First-principles data

formula & space group & system & experimental value & theory & remark & calculated bandgap [eV] \\
\hline
ordered Mg$_{0.25}$Cd$_{0.5}$Zn$_{0.25}$S & P3m1, #156 & +1.5% equibiaxial strain in (0001), other strain components zero & - & r²SCAN+D3(BJ) & - & 2.08 \\
ordered Sc$_{0.5}$Al$_{0.5}$N & P3m1, #156 & - & - & DFT-HSE06 & - & 4.35 \\
ordered Ga$_{0.5}$Al$_{0.5}$Sb & Cm, #8 & - & - & DFT-r2SCAN & - & 0.63 \\
ordered Mg$_{0.25}$Cd$_{0.75}$O & Amm2, #38 & - & - & DFT-HSE06 & - & 1.70 \\
ordered InSe$_{0.5}$S$_{0.5}$ & P3m1, #156 & under an applied pressure of 3 GPa & - & HSE06@PBE & - & 1.31 \\
Ca$_{2}$In & Pnma, #62 & under biaxial strain of +2% in the (001) plane & - & PW91 & - & 0.00 \\
Li$_{2}$VNbO$_{6}$ & R$\bar{3}$, #148 & - & - & DFT-HSE06 & - & 2.38 \\
Nb$_{2}$TiVS$_{8}$ & Cm, #8 & +3% equibiaxial strain in (001), other strain components zero & - & DFT-HSE06 & - & 0.00 \\
TiCo$_{2}$Ni & P4/mmm, #123 & under biaxial strain of +1.6% in the (100) plane & - & DFT-r2SCAN & doubtful & 0.00 \\
ordered Ba$_{0.5}$Sr$_{0.5}$TiO$_{3}$ & P4mm, #99 & under biaxial strain of -1% in the (110) plane & Ba0.5Sr0.5TiO3 (alloy, Pm-3m): optical gap = 3.05 eV (film, spin-coated at 5500 rpm on Si(100), annealed 850 C, reflectance Tauc plot) & DFT (LDA) & - & 1.73 \\
ZrRuSiN & R3m, #160 & - & - & DFT (LDA) & - & 0.00 \\
BiSbI6 & - & sheet & - & HSE06@PBE & - & 2.94 \\
Ca$_{3}$Zn$_{4}$As$_{4}$ & Immm, #71 & under an applied pressure of 10 GPa & - & DFT-PBEsol & - & 0.00 \\
Ti$_{2}$TaPd$_{3}$Ge$_{3}$ & Amm2, #38 & under biaxial strain of +1.5% in the (100) plane & - & DFT-PBE & - & 0.00 \\
YAl$_{3}$Ga$_{2}$N$_{6}$ & P3m1, #156 & under biaxial strain of -2.4% in the (0001) plane & - & DFT-PBE & - & 0.27 \\
ordered Hg$_{0.25}$Zn$_{0.75}$S$_{0.75}$Te$_{0.25}$ & Cm, #8 & uniaxial strain ∥ [001]: -1.5% & - & DFT (LDA) & - & 0.00 \\
ordered Mg$_{0.5}$Hg$_{0.5}$S & R3m, #160 & - & - & PBE0@PBE & - & 2.34 \\
Pb$_{2}$NbTiO$_{6}$ & R3m, #160 & - & - & DFT-PBEsol & - & 0.00 \\
HfCoSi & F$\bar{4}$3m, #216 & -2.25% equibiaxial strain in (110), other strain components zero & - & DFT (LDA) & - & 0.00 \\
willemite-II trisilicon tetranitride & - & uniaxial strain ∥ [001]: +2% & unstrained Si3N4 (amorphous): band gap = 5.0 eV (stoichiometric) & PBE0@PBE & - & 6.21 \\
B5AlSb6 & P3m1 & - & - & DFT-r2SCAN & - & 0.00 \\
MgCd7S6Se2 & P3m1 & - & - & HSE06@PBE & - & 1.64 \\
AuCu3-type YSn$_{3}$ & - & ε = -3.6% along [111], all other strain components zero & - & DFT-PBEsol & - & 0.00 \\
PbPS$_{3}$ & - & free-standing 2D crystal, keeping the SnPS$_{3}$ lattice & - & DFT-PBE & - & 2.13 \\
GeSe & - & sheet, +2% uniaxial strain in its plane, at right angles to a shortest lattice vector & - & DFT-HSE06 & - & 1.25 \\
Nb$_{3}$Se$_{4}$S$_{2}$ & - & free-standing 2D crystal & - & PW91 & - & 0.00 \\
Mn4InAlB4 & Cmmm & spins alternating (001) planes & - & AM05 & - & 0.00 \\
Zn$_{3}$S$_{2}$Se & Cm, #8 & - & - & PBE0@PBE & - & 3.62 \\
SiGe & Ama2 & - & Si0.5Ge0.5 (alloy, amorphous): optical gap = 1.45 eV (film, hydrogenated a-Si,Ge:H, about 50 at.% Ge, glow discharge, Tauc plot) & DFT-PBEsol & - & 0.35 \\
Sr$_{5}$Al$_{9}$ & R$\bar{3}$m, #166 & under biaxial strain of +1% in the (0001) plane & - & vdW-DF2 & - & 0.00 \\
rock-salt hafnium(III) nitride & Fm$\bar{3}$m, #225 & under an applied pressure of 8 GPa & HfN (Fm-3m) at ambient pressure: band gap = 0 eV (a metal, no gap) & PBEsol+SOC & - & 0.00 \\
ordered Sn$_{0.875}$Si$_{0.125}$ & P3m1, #156 & under biaxial strain of +0.75% in the (0001) plane & - & DFT (LDA) & - & 0.00 \\